Ca$_2$Zr$_5$O$_{12}$ (space group P1); r2SCAN; formation energy from the elements -3.63 eV per atom